Calculations on Li2CeI6 (P-31m, No. 162) with r2SCAN+rVV10 yield a formation enthalpy of -1.33 eV/atom.